Calculations on NaBiPd2F8 in I422 with r2SCAN meta-GGA yield a mn* parallel to the (001) plane of 2.6 m_0 and an electron effective mass me* along the c direction of 0.92 m_0. With r2SCAN+U+rVV10, we obtain for MnCrCl6 in C2 a shortest Mn–Cl bond length of 2.29 Å and a shortest Cr–Cl bond length of 2.32 Å. Calculations on Mg2VPd9 in P4/mmm with r2SCAN meta-GGA yield a magnetic moment of 0.00 Bohr magnetons per atom. Calculations on YFeGa5 in P4/mmm with r2SCAN meta-GGA yield a main component Vzz of the EFG tensor at Y of -1.06 ×10²¹ V/m², an Y-site field-gradient asymmetry parameter of 0.00, a main component Vzz of the EFG tensor at Fe of 1.44 ×10²¹ V/m² and a Fe-site field-gradient asymmetry parameter of 0.00. With r2SCAN+U+rVV10, we obtain for MgMn(OH)2Cl2 in P3m1 a CBM effective mass of 0.41 m_0. Calculations on Cs3Cd2PaO6 in P-3m1 with r2SCAN meta-GGA yield an E(VB) − E(VB−1) of 0.38 eV. Calculations on RbScPo2 in R-3m with r2SCAN+rVV10 yield an energy above the hull (EAH) of 0.0 meV/atom, an E_coh of 3.68 eV per atom, a ρ of 6.30 g/cm^3 and a formation energy per atom including spin-orbit coupling of -1.101 eV per atom. With r2SCAN meta-GGA, we obtain for RbFe2S3 in Cmcm a CBM effective mass of 19.00 m_0. Calculations on BaN2Br2 in P-3m1 with r2SCAN+rVV10 yield an n-type DOS effective mass of 4.6 m_0, a NC (300 K) of 2.5e+20 per cm³, an energy of the next conduction band above the lowest one of 0.00 eV, an effective mass of a hole (m*h) of 8.8 m_0, a mh* (DOS) of 12 m_0 and a valence band effective density of states Nv at room temperature of 1.1e+21 per cm³. With r2SCAN+rVV10, we obtain for PrAuSb2 in P4/nmm an imaginary part of the interband dielectric function at 0.5 eV of 20, an imaginary part of the interband dielectric function at 0.75 eV of 24, an imaginary part of the interband dielectric function at 1 eV of 18, an imaginary part of the interband dielectric function at 1.25 eV of 19, an imaginary part of the interband dielectric function at 1.5 eV of 20 and an imaginary part of the interband dielectric function at 2 eV of 23. With r2SCAN+rVV10, we obtain for Cs2HgSnCl6 in Fm-3m an average Bader charge of Cs of 0.89 e, an average Bader charge of Hg of 0.90 e, an average Bader charge of Sn of 1.39 e and an average Bader charge of Cl of -0.68 e. With r2SCAN+U, we obtain for Mn3Sn(PO4)6 in P1 a Bader volume averaged over Mn sites of 6.6 Å³, a Bader volume averaged over Sn sites of 9.1 Å³, a Bader volume averaged over P sites of 2.8 Å³ and a Bader volume averaged over O sites of 15.2 Å³. With r2SCAN+rVV10, we obtain for Eu2Cd2As3 in C2/m an elastic stiffness C44 of 41.9 GPa, an elastic stiffness C55 of 35.0 GPa, an elastic stiffness C66 of 28.9 GPa, an elastic stiffness C15 of -6.9 GPa, an elastic stiffness C25 of 3.7 GPa and an elastic stiffness C35 of -6.7 GPa. Calculations on Rh6ZnP4 in P-6m2 with r2SCAN meta-GGA yield a calculated energy gap of 0.00 eV. Calculations on V2(SO4)3 (vanadium(III) sulphate) in C2/c with r2SCAN+U yield a shortest S–O bond length of 1.42 Å and a shortest V–O bond length of 1.95 Å. With r2SCAN meta-GGA, we obtain for LaAgHg in P-6m2 a Drude plasma frequency of 4.16 eV, a Fermi velocity vF (rms) of 6.01 ×10⁵ m/s, a product of resistivity and mean free path of 18.3 ×10⁻¹⁶ Ω m², a lowest plasma frequency ωp of 3.72 eV, a largest principal plasma frequency of 4.37 eV and a product of bulk resistivity and mean free path (ρ0λ) along the optimal axis of 17.0 ×10⁻¹⁶ Ω m².